Computed values

1. rhombohedral lanthana (R-3c): r2SCAN rigidity modulus 42 GPa, Young's modulus (Y) 110 GPa
2. tetragonal Co3Ni intermetallic (I4/mmm): r2SCAN rigidity modulus 99 GPa, Young's modulus (Y) 257 GPa
3. Li2GaMoO4 (P2/c): r2SCAN+U rigidity modulus 66 GPa, Young's modulus (Y) 167 GPa
4. triclinic Ge2MoP6 (P-1): r2SCAN+rVV10 rigidity modulus 87 GPa, Young's modulus (Y) 212 GPa
5. rhombohedral CaAc2AgAs3 (calcium actinium silver arsenide) (R3m): r2SCAN+rVV10 rigidity modulus 30 GPa, Young's modulus (Y) 77 GPa
6. orthorhombic Ti2Te3 (titanium telluride) (Pbcn): r2SCAN+rVV10 rigidity modulus 34 GPa, Young's modulus (Y) 86 GPa
7. orthorhombic Ru3B4 (ruthenium boride) (Immm): r2SCAN rigidity modulus 99 GPa, Young's modulus (Y) 268 GPa
8. cubic LuYMn4 intermetallic (F-43m): r2SCAN rigidity modulus 50 GPa, Young's modulus (Y) 116 GPa
9. monoclinic barium zirconium borate (P2_1/m): r2SCAN rigidity modulus 54 GPa, Young's modulus (Y) 135 GPa
10. tetragonal MnPd intermetallic (P4/mmm): r2SCAN rigidity modulus 64 GPa, Young's modulus (Y) 164 GPa
11. NiPd3Cu2 (P4/mmm): PBEsol rigidity modulus 55 GPa, Young's modulus (Y) 152 GPa
12. Li3La2V4O12 (P42/mmc): r2SCAN rigidity modulus 107 GPa, Young's modulus (Y) 268 GPa
13. cubic NaZnBi intermetallic (F-43m): r2SCAN+rVV10 rigidity modulus 25 GPa, Young's modulus (Y) 62 GPa
14. tetragonal HgCdZn2Te4 (mercury cadmium zinc telluride) (I-42m): r2SCAN+rVV10 rigidity modulus 18 GPa, Young's modulus (Y) 48 GPa
15. AgInGe2As4 (I-4): r2SCAN rigidity modulus 31 GPa, Young's modulus (Y) 80 GPa
16. Y2NiFeO6 (P21/c): r2SCAN+U rigidity modulus 74 GPa, Young's modulus (Y) 196 GPa